Calculated properties

Na₃Ag₃As₂ (space group R3̄m) by BLYP => average volume per atom 25.4 A^3/atom
KNa₂Au₃SbP (space group R3m), ε_biax = -0.8% in the (0001) plane by r2SCAN+rVV10 => average volume per atom 24.1 A^3/atom
LuZrF₆ (space group Fm3̄m) by HSE06 => average volume per atom 19.1 A^3/atom
B3As2Bi (space group P3m1) by PBEsol => average volume per atom 15.7 A^3/atom
MgPb₂SnS₄ (space group C2/m) by PBEsol => average volume per atom 23.2 A^3/atom
TaV₂Ru (space group F4̄3m) by PET-OMat-S (machine-learned potential) => average volume per atom 14.6 A^3/atom
SrSnF₆ (space group P312) by PET-MAD-S 1.6 (machine-learned potential) => average volume per atom 17.1 A^3/atom
Cu₃Rh₄Ge₂ (space group P3̄m1) by r2SCAN => average volume per atom 13.0 A^3/atom
lutetium sesquiselenide (Lu₂Se₃) (space group R3̄c) by PBEsol => average volume per atom 26.3 A^3/atom
TaNiP (space group P6₃/mmc) by LDA => average volume per atom 12.8 A^3/atom
caesium tetrachlorozincate (Cs₂ZnCl₄) (space group I4/mmm) by PET-OMat-S (machine-learned potential) => average volume per atom 32.6 A^3/atom
Mg₆BeSe₃Te₄ (space group R3m) by PET-MAD-S 1.6 (machine-learned potential) => average volume per atom 28.9 A^3/atom